* WSeS (space group P3m1), point defect Mo_W (next to 6 S), 1 of 12 replaced: PBE+D3(BJ) substitution energy -0.21 eV
* WZrCS (space group P6̄m2), point defect Te_S (next to 6 Zr), 1 of 8 replaced: PBEsol substitution energy 2.77 eV
* In₃AsSb₂ (space group Cm), point defect Te_Sb, 1-in-10 doping, with +2.25% equibiaxial strain parallel to (001): PBE (remark: doubtful: it includes the strain energy of another functional's geometry) substitution energy -0.58 eV
* Ni₃CoFe₂B₆ (space group Amm2), point defect Pd_Ni (site 2 of 2), 1 of 6 replaced: r2SCAN (remark: doubtful: it includes the strain energy of another functional's geometry) substitution energy 1.20 eV